Task: estimate the rev-vdW-DF2 result for the Ir adatom on O/Ir(211) at a precoverage of 3.7 O per nm² (simulation cell of 1.09 nm² in the surface plane) (remark: this method missed its lab check on clean surfaces).
Answer: formation energy (against Ir(s)) 0.72 eV and change in adsorption energy from the clean surface (positive if weaker) 0.20 eV